{"formula": "interstitial O near the interface of amorphous Al2O3 on amorphous In3GaZn2O8", "case": "1.3 Å into the amorphous Al2O3 from interface 1, bonded to 2 O at charge +2, bonded to 3 Al at charge -2", "xc": "r2SCAN meta-GGA", "remark": "one site in one model; a metastable level in HSE06; the glass itself may hold the carrier; the defect moves or rebonds away from this site; its depth differs with its charge; the same calculation in HSE06 missed its lab check", "Et − Ev (-1/-2), a-In₃GaZn₂O₈ [eV]": 0.58}
{"formula": "interstitial In near the a-HfO₂/a-In₃GaZn₂O₈ interface", "case": "5.3 Å into the amorphous HfO2 from interface 1, bonded to 6 O at charge +3, bonded to 1 Hf + 4 O at charge +1", "xc": "TASK", "remark": "one site in one model; includes a wider rearrangement of the stack; the defect moves or rebonds away from this site; not converged with the cell's size; its depth differs with its charge; the same calculation in HSE06 missed its lab check", "Et − Ev (+3/+1), a-In₃GaZn₂O₈ [eV]": 1.74}